DFT results

PdNi$_{5}$ in P$\bar{3}$m1, trigonal, (10$\bar{1}$0) face, film thickness 8.8 Å by DFT (r2SCAN) -> density of states within about 0.2 eV of the Fermi level 0.952 states/eV per atom, spin polarisation near the Fermi level -69.06 %, largest spin moment on one atom 1.014 μB
Bi$_{5}$Se$_{8}$ in F$\bar{4}$3m, cubic, (001) face, film thickness 17.9 Å by DFT-LDA -> density of states within about 0.2 eV of the Fermi level 0.428 states/eV per atom
Pt2Pd in I4/mmm by DFT (PBEsol) -> density of states within about 0.2 eV of the Fermi level 1.880 states/eV per atom, mean Fermi velocity 3.426 10⁵ m/s
Ba$_{6}$Pd$_{2}$Zn in P$\bar{3}$1m, trigonal, (11$\bar{2}$0) face, film thickness 3.9 Å by DFT (r2SCAN) -> density of states within about 0.2 eV of the Fermi level 1.006 states/eV per atom
Zr$_{2}$AuC in Cmcm, orthorhombic, (100) face, film thickness 4.9 Å by DFT (r2SCAN) -> density of states within about 0.2 eV of the Fermi level 0.651 states/eV per atom
CaF2-type PtAl$_{2}$ by sX-LDA -> density of states within about 0.2 eV of the Fermi level 0.341 states/eV per atom, mean Fermi velocity 11.65 10⁵ m/s
RhAl8 in I4/mmm by r2SCAN+SOC -> density of states within about 0.2 eV of the Fermi level 0.452 states/eV per atom
Ag2Cu7 in R-3, (11-20) surface, 9.1 Å film by DFT (PBEsol) (remark: doubtful) -> density of states within about 0.2 eV of the Fermi level 0.337 states/eV per atom
SnSb3Te6 in Cm, sheet, 1 layer by rVV10 -> density of states within about 0.2 eV of the Fermi level 0.442 states/eV per atom
Au3Ag4Sn2 in C2/m, (100) surface, 8.9 Å film by r2SCAN+SOC (remark: doubtful) -> density of states within about 0.2 eV of the Fermi level 0.291 states/eV per atom
Ca$_{4}$LaSe$_{5}$ in I4/mmm, tetragonal by hybrid DFT (HSE06) -> density of states within about 0.2 eV of the Fermi level 0.133 states/eV per atom
Hf$_{2}$N in Pnnm, orthorhombic, (001) face, film thickness 9.6 Å by DFT (PBEsol) -> density of states within about 0.2 eV of the Fermi level 0.617 states/eV per atom
MoCoNi$_{2}$, slab model of the (001) surface, approximately 8 Å in thickness, {0001}-oriented in the parent hexagonal frame, platinum in place of the outermost cobalt by DFT-LDA -> density of states within about 0.2 eV of the Fermi level 0.794 states/eV per atom
Sr$_{2}$Pd$_{2}$Ag in P4/mbm, tetragonal, (100) face, film thickness 18.5 Å by r2SCAN+SOC -> density of states within about 0.2 eV of the Fermi level 0.425 states/eV per atom
TiMoAlC in P6$_{3}$mc, hexagonal, (11$\bar{2}$0) face, film thickness 7.5 Å by DFT (r2SCAN) -> density of states within about 0.2 eV of the Fermi level 0.536 states/eV per atom
CoSeS in P3m1, trigonal by DFT-LDA -> density of states within about 0.2 eV of the Fermi level 0.665 states/eV per atom, mean Fermi velocity 4.136 10⁵ m/s